Calculated properties

With GGA-PBEsol, we obtain for Cd4SeTe7Zn4 (space group P3m1) a mass density of 5.776 g/cm³, a mean nearest-neighbour (NN) spacing of 2.626 angstrom, an a-axis lattice constant of 8.779 angstrom, a cell length c of 7.251 angstrom and a mean distance d_avg of the 4 nearest atoms from the Zn site of 2.646 angstrom.
With GGA-PBE, we obtain for Heusler Co2MnSb (space group Fm-3m) (remark: doubtful) a mass density of 8.981 g/cm³.
With GGA-PBEsol, we obtain for AgBiCs2F6 (space group Fm-3m) a mass density of 5.726 g/cm³, a mean nearest-neighbour (NN) spacing of 2.476 angstrom, an a-axis lattice constant of 9.314 angstrom and a mean distance d_avg of the 6 nearest atoms from the Ag site of 2.404 angstrom.
Calculations on fcc Al with r²SCAN yield a mass density of 2.836 g/cm³, a mean nearest-neighbour (NN) spacing of 2.817 angstrom, an a-axis lattice constant of 3.983 angstrom and a mean distance d_avg of the 12 nearest atoms from the Al site of 2.817 angstrom. Experiment gives Al (Fm-3m) a density of 2.7 g/cm³ (fcc) and a = 4.049 Å (fcc).